First-principles data

formula, system, method, distance from the selenium centre to a ligand carbon atom [Å], internuclear separation R(Se–O) [Å], angle subtended at Se by C and O [°]
gaseous SeMe(OtBu), name: (tert-butoxo)(methyl)selenium, ωB97X-D3(BJ), 1.928, 1.793, 98